Computed values

Q: What does DFT-r2SCAN give for monoclinic Cd$_{8}$SeS$_{3}$Te$_{4}$ (C2) (in the Hg$_{8}$SeS$_{3}$Te$_{4}$ lattice)?
A: The orientationally averaged effective hole mass (harmonic average) is 0.264 mₑ.

Q: What does N12 give for monoclinic MgCuAlTe$_{3}$ (Cm) (remark: doubtful)?
A: The orientationally averaged effective hole mass (harmonic average) is 0.322 mₑ.

Q: What does r²SCAN+rVV10 give for monoclinic C$_{10}$H$_{4}$N$_{2}$S$_{2}$ (P2$_{1}$/c) ((010) biaxial strain, ε = +2%)?
A: The orientationally averaged effective hole mass (harmonic average) is 2.542 mₑ.

Task: estimate the SOGGA11 result for tetragonal CsCu$_{2}$P (I4$_{1}$/amd) (remark: doubtful).
Answer: orientationally averaged effective hole mass (harmonic average) 0.970 mₑ

Q: What does DFT-r2SCAN give for monoclinic cesium hydrosulfide (CsHS) (P2$_{1}$/m) (in the CsHSe lattice)?
A: The orientationally averaged effective hole mass (harmonic average) is 1.418 mₑ.

Task: estimate the HLE16 result for hexagonal ordered Ge$_{0.75}$Si$_{0.25}$C (P$\bar{6}$m2) (under uniaxial strain of +1% in the [11$\bar{2}$0] direction).
Answer: orientationally averaged effective hole mass (harmonic average) 0.951 mₑ

Task: estimate the SCAN+rVV10 result for cubic PbH$_{4}$ (I$\bar{4}$3m) (remark: doubtful).
Answer: orientationally averaged effective hole mass (harmonic average) 0.771 mₑ

Task: estimate the DFT-r2SCAN result for CsKCa2Bi2 (P4mm) (remark: doubtful).
Answer: orientationally averaged effective hole mass (harmonic average) 2.651 mₑ

Task: estimate the DFT-r2SCAN result for rhombohedral CdZn$_{5}$S$_{4}$Te$_{2}$ (R3).
Answer: orientationally averaged effective hole mass (harmonic average) 0.366 mₑ, VRH shear modulus G 28.29 GPa, isotropic Young's modulus in the Voigt–Reuss–Hill (VRH) scheme 74.00 GPa, elastic stiffness coefficient c$_{11}$ 104.8 GPa and elastic stiffness coefficient c$_{12}$ 47.89 GPa

Task: estimate the DFT-PBEsol result for HfO2 (Pa-3) (on the lattice of PtO2).
Answer: orientationally averaged effective hole mass (harmonic average) 0.906 mₑ and median of the optical transition energies 8.909 eV

Q: What does DFT-HSE06 give for gamma-tungsten(VI) oxide ((010) biaxial strain, ε = +0.5%) (remark: doubtful)?
A: The orientationally averaged effective hole mass (harmonic average) is 1.716 mₑ.

Q: What does rev-vdW-DF2 give for InSbSSe2 (P3m1) (+1% uniaxial strain along [11-20])?
A: The orientationally averaged effective hole mass (harmonic average) is 0.452 mₑ, the median of the optical transition energies is 2.847 eV, the total energy per atom referenced to zero strain is 0.434 meV/atom and the uniaxial stress (+ tensile, − compressive) is 0.563 GPa.